{"compound": "Al(CH₃)₃* → Al(CH₃)₂* + CH₃* on (CH₃)₃CN/Mo(321) ((CH₃)₃CN precoverage = 3.0 nm⁻²)", "system": "1.67 nm² cell", "method": "rev-vdW-DF2", "remark": "this method missed its lab check on clean surfaces' barriers; the layer has a lower arrangement that the search missed; the layer rearranges into a higher form than its reference, and a lower one may exist; the search may have missed a lower arrangement of the layer; the clean surface's cell may differ in width; the clean surface's value is doubtful", "energy of the transition state less that on the clean surface, both relative to the gas [eV]": 1.51}
{"compound": "HCHO* dissociation to CH₂* and O* on Ru(0001) with 1.9 preadsorbed methylcyclopentadienyl groups per nm²", "system": "1.59 nm² cell", "method": "RPBE//rev-vdW-DF2", "remark": "the clean surface's cell may differ in width", "energy of the transition state less that on the clean surface, both relative to the gas [eV]": 0.03}
{"compound": "surface reaction SiHCl₃* → SiCl₃* + H* on CoSi (100), Co/Si-terminated, carrying 1.9 EtCp per nm² beforehand", "system": "1.56 nm² cell", "method": "optB88-vdW//rev-vdW-DF2", "remark": "the same calculation in rev-vdW-DF2 missed its lab check on clean surfaces' barriers; it binds differently on the clean surface; the clean surface's cell may differ in width; the clean surface's value is doubtful", "energy of the transition state less that on the clean surface, both relative to the gas [eV]": 0.85}
{"compound": "Al(CH₃)₂Cl* → Al(CH₃)Cl* + CH₃* on Cp-precovered (3.7 nm⁻²) Al/Ni-terminated NiAl(110)", "system": "1.64 nm² cell", "method": "rev-vdW-DF2", "remark": "this method missed its lab check on clean surfaces' barriers; it binds differently on the clean surface; the clean surface's cell may differ in width", "energy of the transition state less that on the clean surface, both relative to the gas [eV]": 1.16}
{"compound": "the reaction ScCp3* → Sc(cyclo[CCHCHCHCH])Cp2* + H* on Al/Sc-terminated Al3Sc(111) precovered with 2.5 (Cp) per nm²", "system": "2.03 nm² cell", "method": "rev-vdW-DF2", "remark": "this method missed its lab check on clean surfaces' barriers; the surface itself rearranges; only an estimate, as no saddle converged", "energy of the transition state less that on the clean surface, both relative to the gas [eV]": 0.41}
{"compound": "dissociation of adsorbed Al(CH₃)₃ into adsorbed Al(CH₃)₂ and CH₃ on Al-terminated Al₃Ta(110) with 7.2 preadsorbed Br atoms per nm²", "system": "1.4 nm² cell", "method": "r2SCAN+rVV10//rev-vdW-DF2", "remark": "the same calculation in rev-vdW-DF2 missed its lab check on clean surfaces' barriers; the layer has a lower arrangement that the search missed; the surface itself rearranges; counts from the reactant's rearranged layer; may include a further rebuilding of the surface; it binds differently on the clean surface; the clean surface's value is doubtful", "energy of the transition state less that on the clean surface, both relative to the gas [eV]": 0.89}
{"compound": "reaction Ru(acac)2(CO)2* → Ru(acac)2(CO)* + CO* on Al-terminated RuAl(100) precovered with 1.9 acac per nm²", "system": "1.61 nm² cell, acac: acetylacetonate", "method": "optB88-vdW//rev-vdW-DF2", "remark": "the same calculation in rev-vdW-DF2 missed its lab check on clean surfaces' barriers", "energy of the transition state less that on the clean surface, both relative to the gas [eV]": -0.65}
{"compound": "surface reaction SiI₃OCH₃_ad → SiI₂OCH₃_ad + I_ad on Si-terminated NbSi₂(10-12) in the presence of 11.7 coadsorbed O per nm²", "system": "1.53 nm² cell", "method": "RPBE//rev-vdW-DF2", "remark": "the layer has a lower arrangement that the search missed; the surface itself rearranges; the layer rearranges into a higher form than its reference, and a lower one may exist; may include a further rebuilding of the surface; it binds differently on the clean surface", "energy of the transition state less that on the clean surface, both relative to the gas [eV]": 0.68}
{"compound": "SiH₂I₂* → SiH₂I* + I* elementary reaction on Si-terminated TaSi₂ ((10-12) facet) with an I precoverage of 6.5 per nm²", "system": "1.53 nm² cell", "method": "RPBE//rev-vdW-DF2", "remark": "the barrier may be far too high, as the path may not begin at the reactant's lowest pose; the layer rearranges into a higher form than its reference, and a lower one may exist; the search may have missed a lower arrangement of the layer; it binds differently on the clean surface", "energy of the transition state less that on the clean surface, both relative to the gas [eV]": 3.59}
{"compound": "HCOOH(ads) → CHOH(ads) + O(ads) on Rh(111) at a PF₃ precoverage of 3.0 nm⁻²", "system": "1.01 nm² cell", "method": "optB88-vdW//rev-vdW-DF2", "remark": "the same calculation in rev-vdW-DF2 missed its lab check on clean surfaces' barriers; the barrier may be too high, as the path starts above the reactants' lowest state; the clean surface's value is doubtful", "energy of the transition state less that on the clean surface, both relative to the gas [eV]": -0.10}
{"compound": "reaction Si3H8* → SiH3SiH2SiH2* + H* on Si-terminated tetragonal MoSi2(112) precovered with 3.6 (Cp) per nm²", "system": "1.65 nm² cell", "method": "rev-vdW-DF2", "remark": "this method missed its lab check on clean surfaces' barriers; the layer rearranges into a higher form than its reference, and a lower one may exist; the search may have missed a lower arrangement of the layer; the clean surface's cell may differ in width; it binds differently on the clean surface", "energy of the transition state less that on the clean surface, both relative to the gas [eV]": 0.92}
{"compound": "surface reaction MoBr₄_ad → MoBr₃_ad + Br_ad on Si-terminated Mo₃Si(110) in the presence of 7.4 coadsorbed Cl per nm²", "system": "1.35 nm² cell", "method": "RPBE//rev-vdW-DF2", "remark": "the layer rearranges into a higher form than its reference, and a lower one may exist; it binds differently on the clean surface", "energy of the transition state less that on the clean surface, both relative to the gas [eV]": 2.27}
{"compound": "SiCl₄* scission to SiCl₃* + Cl* over Ni-terminated δ-phase Ni₂Si (100) (lattice axes b < a < c) carrying 3.8 preadsorbed SiCl per nm²", "system": "1.05 nm² cell", "method": "rev-vdW-DF2", "remark": "this method missed its lab check on clean surfaces' barriers; the saddle is mainly another motion than the bond's breaking; the clean surface's value is doubtful", "energy of the transition state less that on the clean surface, both relative to the gas [eV]": 0.05}
{"compound": "TiCl* → Ti* + Cl* on Al₃Ti(110), Al termination, C precoverage 10.7 nm⁻²", "system": "1.4 nm² cell", "method": "optB88-vdW//rev-vdW-DF2", "remark": "the same calculation in rev-vdW-DF2 missed its lab check on clean surfaces' barriers; the layer has a lower arrangement that the search missed; the surface itself rearranges; may include a further rebuilding of the surface", "energy of the transition state less that on the clean surface, both relative to the gas [eV]": -2.95}
{"compound": "SiH₃CH₃* → SiH₂CH₃* + H* elementary reaction on Si-terminated PtSi ((011) facet, axes b < a < c) with an F precoverage of 5.1 per nm²", "system": "1.58 nm² cell", "method": "RPBE//rev-vdW-DF2", "remark": "it binds differently on the clean surface", "energy of the transition state less that on the clean surface, both relative to the gas [eV]": 0.23}
{"compound": "reaction SiCH3* → CH3* + Si* on Si-terminated IrSi(011) (axes b < a < c) precovered with 12.7 Si per nm²", "system": "1.57 nm² cell", "method": "RPBE//rev-vdW-DF2", "energy of the transition state less that on the clean surface, both relative to the gas [eV]": 0.93}
{"compound": "CH₃OH(ads) → CH₂OH(ads) + H(ads) on Me-amd-precovered (2.5 nm⁻²) Ir(111)", "system": "1.61 nm² cell, Me-amd: N,N'-dimethylacetamidinate", "method": "rev-vdW-DF2", "remark": "this method missed its lab check on clean surfaces' barriers; it binds differently on the clean surface; the clean surface's cell may differ in width", "energy of the transition state less that on the clean surface, both relative to the gas [eV]": 0.10}
{"compound": "surface reaction SiCl₄* → SiCl₃* + Cl* on NiSi (111), Ni/Si-terminated, carrying 1.9 EtCp per nm² beforehand", "system": "1.54 nm² cell", "method": "rev-vdW-DF2", "remark": "this method missed its lab check on clean surfaces' barriers; the clean surface's cell may differ in width", "energy of the transition state less that on the clean surface, both relative to the gas [eV]": -0.05}
{"compound": "elementary reaction SiHCl₃* → SiCl₃* + H* on the Si-terminated (111) surface of C54-phase TiSi₂ at a preadsorbed I coverage of 5.9 nm⁻²", "system": "1.36 nm² cell", "method": "rev-vdW-DF2", "remark": "this method missed its lab check on clean surfaces' barriers; the layer has a lower arrangement that the search missed; the barrier may be too high, as the path starts above the reactants' lowest state; the surface itself rearranges; the layer rearranges into a higher form than its reference, and a lower one may exist; the clean surface's value is doubtful", "energy of the transition state less that on the clean surface, both relative to the gas [eV]": 1.42}
{"compound": "surface reaction WOF₄* + Si* ⟶ WOF₃* + SiF* over Si-terminated tetragonal WSi₂(112) with 14.5 nm⁻² of preadsorbed Si", "system": "1.24 nm² cell", "method": "r2SCAN+rVV10//rev-vdW-DF2", "remark": "the same calculation in rev-vdW-DF2 missed its lab check on clean surfaces' barriers; the surface itself rearranges; the layer rearranges into a higher form than its reference, and a lower one may exist; the search may have missed a lower arrangement of the layer; the clean surface was searched harder than the layer; it binds differently on the clean surface", "energy of the transition state less that on the clean surface, both relative to the gas [eV]": 0.35}
{"compound": "the reaction Rh(CH2CHCH2)(CO)* → Rh(CH2CHCH2)* + CO* on Si-terminated MnP-type RhSi(011) (axes b < a < c) precovered with 15.2 Si per nm²", "system": "1.58 nm² cell", "method": "r2SCAN+rVV10//rev-vdW-DF2", "remark": "the same calculation in rev-vdW-DF2 missed its lab check on clean surfaces' barriers; the surface itself rearranges; the clean surface's value is doubtful", "energy of the transition state less that on the clean surface, both relative to the gas [eV]": -0.80}